Simulation summary

Task: estimate the DFT-r2SCAN result for tetragonal AgSn [P4/mmm, #123].
Answer: N(E) within ~0.2 eV of EF 0.344 states/eV per atom and mean magnitude of the group velocity on the Fermi surface 12.47 10⁵ m/s